DFT results

According to PET-OMat-S+D3(BJ) (machine-learned potential), C4H3N3 [Pc] (at 3 GPa) (remark: without LO-TO splitting) has a highest optical phonon frequency at Γ of 3209 1/cm.
At the PET-OMat-S (machine-learned potential) level, Li3CuI4 [Amm2, No. 38] (remark: without LO-TO splitting) shows a highest optical phonon frequency at Γ of 324 1/cm.
At the GFN1-xTB (tight binding) level, Ag7Cu [Fm-3m] (remark: without LO-TO splitting) shows a highest optical phonon frequency at Γ of 177 1/cm.
According to DFT (LDA), Al2TeS [P4/mmm] (remark: without LO-TO splitting) has a highest optical phonon frequency at Γ of 296 1/cm.
At the WC level, CsIn4I5 [R-3m, No. 166] (remark: without LO-TO splitting) shows a highest optical phonon frequency at Γ of 101 1/cm.
At the MACE-MPA-0 (machine-learned potential) level, Sb2RuFeO6 [P4/mmm, No. 123] (remark: without LO-TO splitting) shows a highest optical phonon frequency at Γ of 647 1/cm.
According to HSEsol, VFeGa [I4mm, No. 107] (remark: without LO-TO splitting) has a highest optical phonon frequency at Γ of 411 1/cm.
At the SevenNet-l3i5 (machine-learned potential) level, V6InSn [Pm-3, No. 200] (remark: without LO-TO splitting) shows a highest optical phonon frequency at Γ of 231 1/cm.
According to hybrid DFT (HSE06), Ga3PBi2 [P4/mmm, No. 123] (remark: without LO-TO splitting) has a highest optical phonon frequency at Γ of 178 1/cm.
At the PET-OMat-S (machine-learned potential) level, Ti2CoAg [I4/mmm, No. 139] (remark: without LO-TO splitting) shows a highest optical phonon frequency at Γ of 236 1/cm.
At the SevenNet-l3i5 (machine-learned potential) level, Ir4Ag3 [I4/mmm, No. 139] (remark: without LO-TO splitting) shows a highest optical phonon frequency at Γ of 209 1/cm.
According to PET-MAD-S 1.6 (machine-learned potential), In3Ga4P6As [Cm, No. 8] (remark: without LO-TO splitting) has a highest optical phonon frequency at Γ of 363 1/cm.
At the SevenNet-0 (machine-learned potential) level, Ti2CuAl4 [R-3m, No. 166] (remark: doubtful: it relaxed to a cell whose proportions differ from the given one's by over 8%; without LO-TO splitting) shows a highest optical phonon frequency at Γ of 348 1/cm.
According to EAM (force field), CoNi4Ag3 [P4mm, No. 99] (remark: without LO-TO splitting) has a highest optical phonon frequency at Γ of 256 1/cm.
At the MACE-MPA-0 (machine-learned potential) level, ZrNi2Si3 [I4/mmm, No. 139] (remark: without LO-TO splitting) shows a highest optical phonon frequency at Γ of 432 1/cm.
According to PET-OMAD-S (machine-learned potential), Cu7Pb [Fm-3m, No. 225] (remark: without LO-TO splitting) has a highest optical phonon frequency at Γ of 241 1/cm.